DFT results

PBEsol predicts that Mn5Fe2 (C2/c) has a density of states within about 0.4 eV of the Fermi level of 1.222 states/eV per atom. PBEsol predicts that a Zn_Al center in CoNi3Al4 (Cmmm) (Zn doping level: 6.25%) has a density of states within about 0.4 eV of the Fermi level of 0.522 states/eV per atom, a spin polarisation near the Fermi level of -0.33 % and a largest spin moment on one atom of 0.283 μB. LDA predicts that a neutral Ge vacancy in CaCo2SiGe (I4mm) (25-atom cell) has a density of states within about 0.4 eV of the Fermi level of 0.676 states/eV per atom. PBEsol+SOC predicts that V6AlSn (Pm-3) has a density of states within about 0.4 eV of the Fermi level of 1.396 states/eV per atom, a largest spin moment on one atom of 0.168 μB and a largest orbital moment on one atom, in size of 0.002 μB. PBEsol predicts that Sr2AgPdNi4Au4 (C2) (remark: doubtful: the average over energy may be far from the value at the Fermi level itself, and can even change the other way) has a density of states within about 0.4 eV of the Fermi level of 0.974 states/eV per atom. vdW-DF3-opt1 gives Ti6RhCu (Fmmm) a density of states within about 0.4 eV of the Fermi level of 1.056 states/eV per atom. PBEsol gives a Pd_Rh center in RhPtGe (F-43m) (1 of 8 replaced) a density of states within about 0.4 eV of the Fermi level of 0.318 states/eV per atom. r2SCAN+SOC predicts that a neutral Cu vacancy in Y3PdCu2 (P4/mmm) (24-atom cell) has a density of states within about 0.4 eV of the Fermi level of 0.714 states/eV per atom. HSE06 predicts that a Zr_Hf center in CuInHfO4 (Pmc2_1) (1 of 4 replaced) has a density of states within about 0.4 eV of the Fermi level of 0.116 states/eV per atom. PBEsol predicts that MgCd7Si4 (P-43m) has a density of states within about 0.4 eV of the Fermi level of 0.218 states/eV per atom and an energy of mixing from Mg2Si and Cd2Si in the Fm-3m structure of -6.834 meV/atom. HSE06 predicts that a neutral In vacancy in ScIn (P4/mmm) (32-atom cell) has a density of states within about 0.4 eV of the Fermi level of 0.678 states/eV per atom. HSE06 predicts that a neutral V_Mg center in MgSc2In (Fm-3m) (simulation box of 32 atoms) has a density of states within about 0.4 eV of the Fermi level of 0.616 states/eV per atom. LDA predicts that a P_C center (next to 6 W) in Hf2W2C3Si (P6_3/mmc) (P doping level: 16.7%) has a density of states within about 0.4 eV of the Fermi level of 0.378 states/eV per atom. HSE06 gives Au substituting for Pt in NbPt2 (Immm) (1 in 18) a density of states within about 0.4 eV of the Fermi level of 0.434 states/eV per atom. HSE06 gives HfZr4TiN6 (P3m1) a density of states within about 0.4 eV of the Fermi level of 0.291 states/eV per atom. PBEsol predicts that a neutral V_Y center in YAu4Sn (P4/mmm) (simulation box of 24 atoms) has a density of states within about 0.4 eV of the Fermi level of 0.368 states/eV per atom. LDA gives Mo substituting for Bi in La4GeBiTe2 (P2/m) (1 in 4) a density of states within about 0.4 eV of the Fermi level of 0.250 states/eV per atom. PBEsol gives a Cr_Au center in fluorite-type AuIn2 (1 of 8 replaced) a density of states within about 0.4 eV of the Fermi level of 0.384 states/eV per atom, a spin polarisation near the Fermi level of -7.13 %, a net spin moment of the cell of 3.858 μB and a largest spin moment on one atom of 3.331 μB. r2SCAN predicts that an In_Si center in SrPdAuSi2 (I-4m2) (1 of 10 replaced) has a density of states within about 0.4 eV of the Fermi level of 0.403 states/eV per atom. HSE06 gives a neutral V_Al center (site 4 of 5) in Pt2Cu4Al9 (R3) (simulation box of 30 atoms) a density of states within about 0.4 eV of the Fermi level of 0.169 states/eV per atom. r2SCAN+rVV10+SOC gives BaAg2Bi2 (P-1) a density of states within about 0.4 eV of the Fermi level of 0.272 states/eV per atom. r2SCAN-L predicts that PdPtIn2 (P4/mmm) has a density of states within about 0.4 eV of the Fermi level of 0.352 states/eV per atom and an energy of mixing from PdIn and PtIn in the Pm-3m structure of -6.824 meV/atom. PBEsol predicts that Sr2Pt6BSb (R-3m) has a density of states within about 0.4 eV of the Fermi level of 0.307 states/eV per atom. HSE06 predicts that Ca2TiPt3Si4 (P-4m2) has a density of states within about 0.4 eV of the Fermi level of 0.374 states/eV per atom.